First-principles data

ScAgZnAl (#216), Ga$_{Al}$ center, sublattice concentration 1/8 by vdW-DF3-opt1 → density of states within about 0.4 eV of the Fermi level 0.325 states/eV per atom
α-MoB$_2$ (#191), Sb$_{Mo}$ center, sublattice concentration 1/18 by HISS → density of states within about 0.4 eV of the Fermi level 0.367 states/eV per atom
HfCuSn (I4/mmm), Bi substituting for Sn, 1 in 10 by OFR2 → density of states within about 0.4 eV of the Fermi level 0.347 states/eV per atom
Zr$_2$Nb$_3$Fe (#166) by mBEEF → density of states within about 0.4 eV of the Fermi level 0.906 states/eV per atom
CaLa13Zr2 (P4/mmm), far pair by GGA-PBEsol → density of states within about 0.4 eV of the Fermi level 1.495 states/eV per atom
Mo$_3$Co$_2$N (#213), neutral V$_{N}$ center, cell size N$_{atoms}$ = 24 by r2SCAN meta-GGA → density of states within about 0.4 eV of the Fermi level 0.870 states/eV per atom, spin polarisation near the Fermi level -33.30 %, net spin moment of the cell 11.91 μB, largest spin moment on one atom 1.763 μB
CrB-type NiB, Ga$_{Ni}$ center, sublattice concentration 1/12 by r2SCAN meta-GGA → density of states within about 0.4 eV of the Fermi level 0.362 states/eV per atom
V$_2$W$_5$C$_2$N$_5$ (#156) by GGA-PBEsol → density of states within about 0.4 eV of the Fermi level 0.321 states/eV per atom, shear modulus (Hill average) 245.2 GPa, Young's modulus (Hill average) 607.3 GPa, elastic constant C11 714.7 GPa, elastic constant C12 189.9 GPa, elastic constant C13 207.6 GPa
ScZrN (P3m1) by GGA-PBEsol → density of states within about 0.4 eV of the Fermi level 0.765 states/eV per atom
MoCu$_2$Al$_6$ (#164), neutral Cu$_{Mo}$ center, cell size N$_{atoms}$ = 36 by mBEEF → density of states within about 0.4 eV of the Fermi level 0.365 states/eV per atom
Hf$_2$ZrSe$_2$Te$_4$ (#156), neutral V$_{Te}$ center (site 2 of 4), cell size N$_{atoms}$ = 36 by rVV10 → density of states within about 0.4 eV of the Fermi level 0.355 states/eV per atom
HfGa$_2$Al$_3$ (#115) by r2SCAN+D3(BJ)-ATM → density of states within about 0.4 eV of the Fermi level 0.348 states/eV per atom
SrRuO3 (I4/mcm), Hf substituting for Ru, 1 in 8 by GGA-PBEsol → density of states within about 0.4 eV of the Fermi level 0.487 states/eV per atom, spin polarisation near the Fermi level -16.71 %, net spin moment of the cell 11.77 μB, largest spin moment on one atom 1.106 μB
HfTa2Nb3N6 (P-6m2), Ti substituting for Ta, 1 in 8 by HSE06 hybrid DFT → density of states within about 0.4 eV of the Fermi level 0.158 states/eV per atom
LaAg$_2$Al$_2$ (#67), Au$_{Ag}$ center (4-fold site), sublattice concentration 1/12 by r2SCAN+SOC → density of states within about 0.4 eV of the Fermi level 0.539 states/eV per atom
V$_2$TaMoS$_8$ (#187), Sb$_{S}$ center (site 4 of 4), sublattice concentration 1/24 by r2SCAN+D3(BJ) → density of states within about 0.4 eV of the Fermi level 0.324 states/eV per atom, spin polarisation near the Fermi level -35.09 %, net spin moment of the cell 5.13 μB, largest spin moment on one atom 0.950 μB